diamond cubic Si (Fd-3m), interstitial vanadium (V, which isn't a vacancy), charge 0, spin 5/2, about Td symmetry, nucleus: Si with 4 Si at 2.35 to 2.36 Å, 5.95 Å from the atom with the most spin, mean of 12 alike
functional: r²SCAN on HSE06 geometries
remark: the ground state is unsure; the isotropic part lacks core polarization
isotropic hyperfine interaction with the ²⁹Si nucleus: -4.27 MHz
²⁹Si anisotropic hyperfine parameter b (with A∥ = a + 2b): -0.17 MHz